Simulation summary

* Nb2AsP in Cc, +0.8% biaxial strain in the (001) plane: PBEsol elastic strain energy 2.047 meV atom⁻¹, average in-plane normal stress (+ tensile, − compressive) 2.598 GPa
* Cr₃Ge in Pm-3n, uniaxial strain ∥ [110]: -3%: PET-OMAD-S (machine-learned potential) elastic strain energy 11.39 meV atom⁻¹, σ (uniaxial, tension positive) -10.74 GPa
* Ti₈C₅ in R-3m, +1.5% biaxial strain parallel to (0001): GFN1-xTB (tight binding) elastic strain energy 5.861 meV atom⁻¹, average in-plane normal stress (+ tensile, − compressive) 4.988 GPa
* WTiAl10 in P312, -2% uniaxial strain along [0001]: PBEsol elastic strain energy 4.216 meV atom⁻¹, σ (uniaxial, tension positive) -4.000 GPa
* ordered Sn₀.₅Ge₀.₅Se₀.₂₅Te₀.₇₅ in Cm, uniaxial strain ∥ [001]: -0.8%: PBE elastic strain energy 0.192 meV atom⁻¹, σ (uniaxial, tension positive) -0.256 GPa
* TiN, -1% biaxial strain parallel to (110): GFN1-xTB (tight binding) elastic strain energy 2.067 meV atom⁻¹, average in-plane normal stress (+ tensile, − compressive) -3.972 GPa
* ordered YTa₀.₅Nb₀.₅O₄ in C222, uniaxially strained by +2.4% along [001], zero transverse strain: PET-MAD-S 1.6+D3(BJ) (machine-learned potential) elastic strain energy 5.832 meV atom⁻¹, σ (uniaxial, tension positive) 5.389 GPa
* Sn₃MoS₈ in R-3m, -3.6% (11-20) biaxial strain, out-of-plane dimension fixed: MACE-MPA-0 (machine-learned potential) elastic strain energy 18.97 meV atom⁻¹, average in-plane normal stress (+ tensile, − compressive) -4.106 GPa
* Zr₂CSn MAX phase, -0.75% biaxial strain parallel to (0001): SevenNet-0 (machine-learned potential) elastic strain energy 0.986 meV atom⁻¹, average in-plane normal stress (+ tensile, − compressive) -1.171 GPa
* ordered Ge₀.₃₇₅Si₀.₆₂₅ in P3m1, -1.5% biaxial strain parallel to (0001): LDA elastic strain energy 6.397 meV atom⁻¹, average in-plane normal stress (+ tensile, − compressive) -3.390 GPa
* AlGaNP in Cm, -0.8% biaxial strain parallel to (001): r2SCAN elastic strain energy 1.403 meV atom⁻¹, average in-plane normal stress (+ tensile, − compressive) -1.830 GPa
* MnP-type PtGe in Pnma, +1.6% biaxial strain parallel to (001): MACE-MPA-0 (machine-learned potential) elastic strain energy 4.705 meV atom⁻¹, average in-plane normal stress (+ tensile, − compressive) 2.728 GPa
* InGa4AsSb4 in R3m, +0.5% biaxial strain in the (11-20) plane: PET-MAD-S 1.6 (machine-learned potential) elastic strain energy 0.425 meV atom⁻¹, average in-plane normal stress (+ tensile, − compressive) 0.489 GPa
* Al₅Co₂ in P6₃/mmc, -1.5% biaxial strain parallel to (0001): PET-OMAD-S (machine-learned potential) elastic strain energy 4.893 meV atom⁻¹, average in-plane normal stress (+ tensile, − compressive) -4.003 GPa
* BaSbCl in Cc, uniaxial strain ∥ [010]: +1%: PBEsol elastic strain energy 0.030 meV atom⁻¹, σ (uniaxial, tension positive) 0.064 GPa
* η2-AlCu in C2/m, -2.4% biaxial strain in the (001) plane: EAM (force field) elastic strain energy 13.71 meV atom⁻¹, average in-plane normal stress (+ tensile, − compressive) -7.014 GPa
* wurtzite Si₀.₅Ge₀.₅, uniaxial strain ∥ [0001]: -3.6%: PBE elastic strain energy 16.21 meV atom⁻¹, σ (uniaxial, tension positive) -6.575 GPa
* WMoS4, sheet, +1.5% uniaxial strain in its plane, at right angles to a shortest lattice vector: PET-OMAD-S (machine-learned potential) elastic strain energy 2.464 meV atom⁻¹, 2D uniaxial stress σ (positive in tension) 1.855 N/m
* ordered In₀.₅Ga₀.₅AlO₃ in R3, uniaxial strain ∥ [11-20]: +3%: MACE-MPA-0 (machine-learned potential) elastic strain energy 7.505 meV atom⁻¹, σ (uniaxial, tension positive) 8.010 GPa
* ordered In₀.₁₂₅Ga₀.₇₅Al₀.₁₂₅N in P-42m, +1.2% biaxial strain parallel to (001): GFN1-xTB (tight binding) elastic strain energy 1.620 meV atom⁻¹, average in-plane normal stress (+ tensile, − compressive) 1.607 GPa
* Li2TaNbO6 in R-3, +1.5% uniaxial strain along [11-20]: PBEsol elastic strain energy 1.477 meV atom⁻¹, σ (uniaxial, tension positive) 3.272 GPa
* ZnSiO₃ in C2/m, uniaxial strain ∥ [010]: -0.75%: PBEsol elastic strain energy 0.598 meV atom⁻¹, σ (uniaxial, tension positive) -2.277 GPa
* WGeSi in Amm2, uniaxially strained by +2% along [010], zero transverse strain: r2SCAN elastic strain energy 7.241 meV atom⁻¹, σ (uniaxial, tension positive) 8.238 GPa
* ScSbSeTe₂ in R3m, -1% biaxial strain parallel to (0001): LDA elastic strain energy 1.649 meV atom⁻¹, average in-plane normal stress (+ tensile, − compressive) -0.958 GPa